Calculated properties

We ran revTPSS on Na5CoSO2 (P4/mmm) (-1.5% biaxial strain in the (001) plane) and found that its theoretical VBM–CBM gap is 0.89 eV.
When ordered PbHf$_{0.5}$Ti$_{0.5}$O$_{3}$ (R3m, no. 160) is calculated with TASK, the theoretical VBM–CBM gap is 3.43 eV.
When Ag$_{2}$PdBr$_{4}$ (P4/mmm, no. 123) (same cell size and shape as K$_{2}$PdBr$_{4}$) is calculated with HSE06@PBE, the theoretical VBM–CBM gap is 2.22 eV.
We ran HSE06@PBE on MgZnSe2 (P3m1) (-1.6% biaxial strain in the (0001) plane) and found that its theoretical VBM–CBM gap is 2.70 eV.